Computed values

bare W(110), H2 adsorbed on a full inhibitor layer of butanethiol (bound by BuSH → C4H9* + S* + ½ H2; 2.7 per nm²), 1.48 nm² cell by r2SCAN+rVV10 (remark: this method missed its lab check on layers' densities and losses) -> non-dissociative adsorption energy (negative if bound) -0.08 eV
SiClI2* → SiI2* + Cl* on the Si-terminated C54-TiSi2(111) surface by harmonic transition-state theory on optB88-vdW//rev-vdW-DF2 (remark: the same calculation in rev-vdW-DF2 missed its lab check on barriers) -> log10 of the forward rate constant in s⁻¹ at 200 °C 10.2, log10 of the forward rate constant in s⁻¹ at 300 °C 10.6, log10 of the forward rate constant in s⁻¹ at 400 °C 10.9, log₁₀(k_−1/s⁻¹), reverse step, per site with θ = 1 for each reacting adsorbate, T = 300 °C 11.3
cubic AsGa, interstitial N atom, q = -1, n_def = 1 × 10²⁰ cm⁻³, no scattering by free carriers by PBEsol (partly with r2SCAN force constants) + T-matrix and Boltzmann transport (remark: the same calculation in r2SCAN missed its lab check on dopants that give free carriers; the defect's scattering is probably a little low; from a small supercell, whose images affect the defect strongly; rough, as it relaxed to another structure than r2SCAN's; that move may be an artifact of one k-point; rough, as its distortion may be an artifact of one k-point) -> phonon heat conductivity at a temperature of 200 K 23.6 W/(m K), phonon heat conductivity at a temperature of 400 K 13.9 W/(m K), phonon heat conductivity at a temperature of 600 K 9.91 W/(m K)
amorphous Al2O3 with 7.2 OH per nm², inhibitor layer of (tert-butyl)(dimethylamino)dimethylsilane (bound by SiMe2(tBu)(NMe2) + H* → SiC6H15* + C2H7N), 1.11 nm² cell by optB88-vdW//r2SCAN+rVV10 (remark: r2SCAN+rVV10 missed its lab check on layers' densities and losses; one patch of a glass that a learned potential made; the slab has a lower form; this layer may not form) -> coverage-dependent reaction energy per added molecule (0 to 0.9 molecules per nm²) -1.38 eV, coverage-dependent reaction energy per added molecule (0.9 to 1.8 molecules per nm²) -1.37 eV, coverage-dependent reaction energy per added molecule (1.8 to 2.7 molecules per nm²) -0.14 eV
the gas-phase reaction IrHF2 → IrF + HF by CCSD(T)//PBE0-D3(BJ) (remark: not checked against measurements; spin-orbit coupling is treated only roughly; the program warned about an electronic state) -> ΔH_rxn at 298 K 238.7 kJ mol⁻¹
gas-phase reaction BF3(C2H4) → BF3 + C2H4 by PBE0-D3(BJ) (remark: a ligand is only loosely held) -> B-L bond length in the reactant (L = leaving ligand, bound through C) 3.020 Å, overall Wiberg-Mayer bond order between the leaving ligand and the rest of the complex 0.05, sum of Bader atomic charges over the leaving ligand in the reactant 0.03 e, De (frozen fragment geometries) 17 kJ mol⁻¹
a-SiO2 (4.1 OH/nm²), tricarbonyl(trimethylenemethane)ruthenium adsorbed on a full inhibitor layer of trimethoxy(propyl)silane (bound by Si(nPr)(OMe)3 + H* → SiC5H13O2* + CH4O; 2.8 per nm²), less one molecule per cell,, lateral cell area: 1.45 nm² by rev-vdW-DF2//r2SCAN+rVV10 (remark: not checked against measurements; one patch of a glass that a learned potential made; the slab has a lower form) -> non-dissociative adsorption energy (negative if bound) -0.77 eV
CSi (space group No. 216), ISF lying in the (111) plane, stretched by 3% perpendicular to the plane, with the work term for that constant stress included by LDA on r2SCAN geometries (remark: not checked against measurements) -> planar fault energy -25.3 mJ/m²
a-HfO2 (6.7 OH/nm²), reaction O-[C3H9Si]* + Ru(EtCp)2 → O-Ru(EtCp)* + [C3H9Si]EtCp (Ru(EtCp)2 = bis(ethylcyclopentadienyl)ruthenium) at a full inhibitor layer of (dimethylamino)trimethylsilane (bound by SiMe3(NMe2) + H* → SiC3H9* + C2H7N; 2.5 per nm²), 1.19 nm² supercell, gas pressure 10 Pa by transition-state theory on optB88-vdW//r2SCAN+rVV10 (remark: not checked against measurements; from a constrained structure, not a true saddle; one patch of a glass that a learned potential made; the final products' energy is unknown; with estimated vibrations) -> log10 of the net rate per site in s⁻¹ at 150 °C, ignoring competing reactions -47.9, log10 of the net rate per site in s⁻¹ at 250 °C, ignoring competing reactions -39.1, log10 of the net rate per site in s⁻¹ at 350 °C, ignoring competing reactions -33.1
Cl substituting for Ni at the coincidence interface of NiAl(110) with bcc Ta(110), one solute atom per 0.70 nm², matched at 2:3 surface cells, rotated by 0°, Ta strained by 0.1% and 0.1% by r2SCAN (remark: this method missed its lab check; an idealized interface, with no sites tried inside the Ta; the conductor would break within itself first) -> solute-induced change in the work of separation per solute atom in the Rice-Wang model, solute on the Ta side after fracture (negative = embrittling) -4.36 eV, work of separation with solute minus that without, per area (solute on the Ta side of the fracture) -1.00 J/m2
2H-phase WS2 (P63/mmc) with 6.25% substitution of As for S (dopant density 2.3×10²¹ cm⁻³), neutral dopants periodically arranged in the layered bulk, cell fixed to the undoped r2SCAN+rVV10 one, spin-orbit interaction omitted by HSE06 on r2SCAN+rVV10 geometries (remark: not checked against measurements) -> depth of the Fermi level below the VBM (pristine host, same hole density, compensating jellium) 0.773 eV
amorphous indium gallium zinc oxide with an atomic ratio of In:Ga:Zn = 2:1:1, O atom (bonded to 3 In and 1 Ga; 3.06 Å from the defect) at interstitial H (charge -1; as H on metal; nearest metals In at 1.7 Å, In at 2.1 Å, Zn at 2.5 Å, In at 3.2 Å and In at 3.4 Å) by HSE06 on r2SCAN geometries (remark: such values missed their lab check; a learned potential made the glass; usually not the lowest form at this charge; includes a lasting rearrangement of the glass) -> ¹⁷O NMR quadrupolar coupling parameter C_Q 3.28 MHz
the gas-phase dissociative ionization e⁻ + IrHF2 → IrHF⁺ + F + 2 e⁻ by PBE0-D3(BJ)//ωB97X-D3(BJ) (remark: not checked against measurements) -> thermochemical threshold Eth(0 K) 14.06 eV
α-OSn, Ta on the Sn site by r2SCAN+rVV10 with HSE06 band edges (remark: an unsure finite-size correction; spin-orbit coupling matters here, and is left out; less sure for a partly filled d or f shell; a charge may not be stable; this method missed its lab check) -> charge-state transition level (+/2+) referenced to the VBM 0.16 eV, charge-state transition level (+/2+) under the CBM 0.11 eV
wurtzite-structure AlN with 16.7% of its cation sites occupied by In, (0001) thin film under +1% biaxial strain, one quasirandom Al40In8N48 supercell, monodomain state by r2SCAN (remark: not checked against measurements) -> e33 1.50 C/m², e31 -0.51 C/m², e15 -0.27 C/m², clamped-film piezoelectric coefficient e31,f -0.97 C/m²
Ir(111) with one Ir atom 4.4 Å below the surface replaced by Br by r2SCAN+rVV10 on rescaled rev-vdW-DF2 geometries (remark: the same calculation in rev-vdW-DF2 missed its lab check on pure metals) -> substitution energy ΔE_sub (Br source: HBr gas minus 0.5 H2, Ir sink: solid Ir) 5.23 eV
gas-phase dissociative ionization e⁻ + RhCp(PF3) → Rh(PF3) + Cp⁺ + 2 e⁻ by PBE0-D3(BJ)//ωB97X-D3(BJ) (remark: not checked against measurements; a ground state's spin is unsure) -> thermochemical threshold Eth(0 K) 11.08 eV
sodium–chromium neutral-atom pair in isolation, lowest electronic state found, positive when Cr carries the partial positive charge by scalar-relativistic r2SCAN -> μ(R = 1 Å) -1.69 D, μ(R = 1.1 Å) -1.54 D, μ(R = 1.2 Å) -3.37 D, μ(R = 1.3 Å) -3.58 D, μ(R = 1.4 Å) -2.95 D, μ(R = 1.5 Å) -2.41 D
barium-doped HfO2 in the polar Pca2_1 phase, Ba on 9.38% of cation sites with compensating V_O on 4.69% of O sites, fully relaxed, one Hf29Ba3O61 special quasirandom structure (SQS), single-domain, x_1 along the long axis and x_3 along P, with P referenced to fluorite by PBEsol (remark: not checked against measurements; a more distorted form of the stress-free polar phase is lower) -> e33 -1.65 C/m², e31 -1.64 C/m², e32 -1.74 C/m², e15 -0.23 C/m², e24 0.36 C/m²
reaction 2 Al(C2H5)3(g) + 1/2 [NiCl2]2(g) → Ni(s) + 2 Al(C2H5)2Cl(g) + C2H4(g) + C2H6(g) by rev-vdW-DF2 (remark: this method missed its lab check, putting depositions too far uphill) -> reaction energy without zero-point or thermal corrections -3.17 eV, reaction free energy at 200 °C with each gas at 1 bar -4.01 eV, reaction free energy at 300 °C with each gas at 1 bar -4.18 eV, reaction free energy at 400 °C with each gas at 1 bar -4.34 eV
Ru(0001), with a quarter layer of O in hcp hollows (2×2), C atom (bonded to H, O and C, and to Ru of the surface) of intact adsorbed butanal, coverage 0.99 per nm² by RPBE ΔSCF on r2SCAN+rVV10 geometries (remark: not checked against measurements) -> core-level C 1s binding-energy shift (relative to C bonded to H, O and C in gaseous butanal, after adding the adsorbate-free surface's work function) -3.85 eV
substitutional Ni on Al sites at the Σ3 (112)[1-10] STGB in CsCl-structured RuAl, 1.15 solute atoms/nm² by PBEsol (remark: not checked against measurements; a lower, rearranged form isn't counted) -> segregation energy from the same sort of site in bulk RuAl (negative if bound) at the most stable site -0.26 eV
TiN (100), bare, reaction [CH3O]* + Ru(PhEt)(Et-chd) → [CH3O]Ru(PhEt)* + Et-chd (Ru(PhEt)(Et-chd) = (1-ethyl-1,4-cyclohexadiene)(ethylbenzene)ruthenium) at a full inhibitor layer of trimethoxy(propyl)silane (bound by Si(nPr)(OMe)3 → SiC5H13O2* + CH3O*; 1.7 per nm²), 1.78 nm² supercell, gas pressure 10 Pa by transition-state theory on r2SCAN+rVV10 (remark: not checked against measurements; a spectator ligand has slipped on or left its metal; from a constrained structure, not a true saddle; its electronic state is in doubt; the separated products may be too high; with estimated vibrations) -> log10 of the net rate per site in s⁻¹ at 150 °C, ignoring competing reactions -22.3, log10 of the net rate per site in s⁻¹ at 250 °C, ignoring competing reactions -18.3, log10 of the net rate per site in s⁻¹ at 350 °C, ignoring competing reactions -15.6
an isolated pair of neutral H and Hf atoms, lowest electronic state found, head-on collision, by centre-of-mass energy by scalar-relativistic r2SCAN (remark: not checked against measurements) -> classical turning point at 300 eV 0.365 Å, classical turning point at 1000 eV 0.2211 Å, classical turning point at 3000 eV 0.1273 Å